Relaxed structures from a DFT study of the reaction Pt(CH2CHCH2)2* → Pt(CH2CHCH2)(CH2CHCH)* + H* on Si-terminated PtSi(011) (axes b < a < c) precovered with 5.7 Cl per nm²

They can include metastable forms and reference structures, such as a clean host or a free molecule. Learned potentials proposed many of the starting structures, and made any amorphous part.

A slab (Cl9Pt48Si48), relaxed in rev-vdW-DF2 with the first 48 atoms held:
105
Lattice="13.2958 0 0 -5.9615 11.8844 0 0 0 25" pbc="T T F"
Si 6.135 1.099 6
Si 12.101 1.52 6
Si 1.321 4.07 6
Si 7.286 4.491 6
Si -3.494 7.041 6
Si 2.472 7.462 6
Si 4.988 10.012 6
Si -2.342 10.433 6
Pt 3.877 0.831 6.859
Pt 8.06 2.352 6.859
Pt -0.938 3.802 6.859
Pt 3.245 5.323 6.859
Pt 7.544 6.773 6.859
Pt -1.569 8.294 6.859
Pt 2.729 9.744 6.859
Pt 6.912 11.265 6.859
Pt 10.164 0.376 7.21
Pt 1.167 1.826 7.21
Pt 5.35 3.347 7.21
Pt 9.648 4.797 7.21
Pt 0.535 6.318 7.21
Pt 4.834 7.768 7.21
Pt -4.279 9.289 7.21
Pt 0.019 10.739 7.21
Si 7.906 0.108 8.069
Si 10.422 2.658 8.069
Si 3.091 3.079 8.069
Si 5.607 5.629 8.069
Si -1.723 6.051 8.069
Si 0.793 8.601 8.069
Si 6.758 9.022 8.069
Si -4.021 11.572 8.069
Si 4.608 0.151 9.099
Si 7.124 2.701 9.099
Si -0.206 3.122 9.099
Si 2.31 5.672 9.099
Si 8.275 6.093 9.099
Si -2.505 8.643 9.099
Si 3.461 9.065 9.099
Si 5.977 11.615 9.099
Pt 0.567 0.984 9.958
Pt 4.866 2.433 9.958
Pt 9.049 3.955 9.958
Pt 0.051 5.405 9.958
Pt 4.234 6.926 9.958
Pt 8.533 8.376 9.958
Pt -0.58 9.897 9.958
Pt 3.719 11.347 9.958
Pt 11.176 1.951 10.237
Pt 6.941 0.472 10.278
Pt 2.15 3.452 10.288
Pt 6.362 4.943 10.26
Pt -2.69 6.407 10.251
Pt 1.519 7.903 10.268
Pt 5.807 9.37 10.289
Pt -3.257 10.867 10.255
Si 2.868 1.293 11.079
Si 8.941 1.649 11.111
Si -1.954 4.255 11.075
Si 4.124 4.642 11.134
Si 6.531 7.221 11.124
Si 1.705 10.21 11.069
Si 7.809 10.549 11.09
Si -0.732 7.603 11.151
Si 3.214 7.145 12.211
Si -0.397 1.219 12.277
Si 5.561 1.565 12.279
Si 8.058 4.168 12.256
Si 0.777 4.592 12.273
Si 9.239 7.569 12.287
Si -1.576 10.126 12.316
Si 4.401 10.536 12.263
Pt 5.699 3.842 12.888
Pt 10.553 0.964 13.002
Pt 10.077 5.34 13.017
Pt 0.912 6.894 13.048
Pt -3.946 9.897 13.038
Pt 1.584 2.417 13.076
Pt 5.186 8.31 13.074
Pt 2.461 9.337 13.142
Pt 0.43 11.287 13.079
Pt 3.589 0.422 13.166
Pt 7.856 1.89 13.225
Pt -1.204 3.375 13.156
Pt 7.326 6.41 13.19
Pt 6.682 10.822 13.158
Pt 3.082 4.925 13.29
Pt -1.751 7.858 13.327
Si 1.32 0.172 14.102
Si 3.843 2.749 14.107
Si 9.791 3.119 14.11
Si -0.921 5.641 14.086
Si 7.42 8.686 14.136
Si 2.701 11.634 14.099
Si 0.238 9.069 14.172
Si 4.542 6.457 14.497
Cl 6.231 5.532 15.518
Cl -2.834 7.9 15.529
Cl 0.908 0.408 16.107
Cl 4.283 2.42 16.098
Cl -0.585 5.287 16.084
Cl 3.48 7.138 16.148
Cl 3.155 11.399 16.097
Cl 7.32 8.743 16.193
Cl 0.173 9.304 16.209
